DFT results

Crystal  Symmetry  System  Theory  Remark  Result
cubic ZrC  Fm-3m  Zn interstitial migration  RPBE on r2SCAN geometries  not checked against measurements  migration energy for three-dimensional diffusion 1.42 eV; transition-state solution energy of Zn, highest saddle, vs. elemental bulk Zn 7.16 eV
hexagonal La2O3  -  Hf-for-La substitution adjacent to a vacancy on the La sublattice, charge +1, spin 1/2, about C1 symmetry, nucleus: La with 8 O at 2.29 to 2.95 Å, 2.79 Å from the atom with the most spin  HSE06  a lower, rearranged state exists; the isotropic part lacks core polarization  ¹³⁹La A-tensor principal component (smallest in magnitude) -4.93 MHz; middle eigenvalue of the ¹³⁹La hyperfine interaction tensor (ordered by absolute value) -12.1 MHz; ¹³⁹La A-tensor principal component (largest in magnitude) -15.3 MHz
bare bixbyite In2O3(111)  -  Cl atom (bonded to 2 In of the surface) of reacted SiCl4 (split into Cl3Si (on O) and Cl (on In)), coverage 0.56 per nm²  r2SCAN+rVV10  other products may be lower  shortest adsorbate–surface Cl–In distance 2.67 Å; largest Cl(adsorbate)–In(surface) bond distance 2.70 Å; height above the topmost non-hydrogen atom of the adsorbate-free surface 0.9 Å
hydroxylated (101) surface of α-cristobalite SiO2, 4.9 OH nm⁻², all single silanols  -  reaction O-Ge(OMe)3* + Sb(SiMe3)3 → O-Ge(OMe)2(Sb(SiMe3)2)* + SiMe3(OMe) (ligand swap with a co-reactant; following O-H* + Ge(OMe)4 → O-Ge(OMe)3* + MeOH; the grafted Ge is bonded to one O of the surface), 1.63 nm² surface cell  r2SCAN+rVV10  -  Bader partial charge of the reacting germanium atom at the transition state 2.00 e; Bader partial charge of the reacting oxygen atom at the transition state -1.28 e; Bader partial charge of the reacting antimony atom at the transition state -0.50 e; Bader partial charge of the reacting silicon atom at the transition state 2.67 e
aqueous conversion of [Cu(C2H4NO2)(H2O)] (distorted T-shaped, singlet, ligand bound by 1 O on N and 1 carbonyl O, protonated at amide N) to [Cu(C2H4NO2)(H2O)2] (T-shaped, singlet, ligand bound by 1 amide N, protonated at O on N)  -  balanced by liquid water; ligand, in any protonation state: acetohydroxamate  ωB97M-V/SMD//B3LYP-D4 with no outer waters  not checked against measurements  standard Gibbs free energy change at 25 °C 13.9 kJ/mol
CdTe  -  Ag-for-Cd substitution adjacent to a H interstitial defect, charge 0, atom: Ag with 1 H at 2.06 Å and 3 Te at 2.72 Å, part of the defect  PBEsol ΔSCF on r2SCAN geometries  such values missed their lab check, which had only other elements  Ag 3d BE shift referenced to the silver-on-cadmium defect with charge -1 0.73 eV
a-InGaZnO (In:Ga:Zn = 5:1:6)  -  O atom (bonded to 1 In and 3 Zn; 2.25 Å from the defect) at an O vacancy holding one H (charge -1; as H on metal; the missing O was bonded to 4 In; nearest metals In at 1.5 Å, In at 2.1 Å, In at 2.2 Å, In at 2.5 Å and Zn at 3.7 Å)  r2SCAN  not checked against measurements; a learned potential made the glass; it may ionize in a larger cell; metals trap two of the electrons, and in HSE06 such forms are almost never as stable as charge +1; without the cell's charged background, about 0.2 eV higher per unit of positive charge; with the core hole its sign may differ  O 1s binding energy shift in the initial-state approximation, relative to the O mean in the pristine film 0.23 eV; defect-induced initial-state shift in the O 1s binding energy of the same atom -0.19 eV
Si  -  substitutional Be atom, charge -1, spin 1/2, about Cs symmetry, nucleus: Si with 1 Be at 2.33 Å and 3 Si at 2.35 to 2.36 Å, with the most spin  PBEsol on HSE06 geometries  probably depends on the cell's size  Voronoi spin population of the atom 0.107 electrons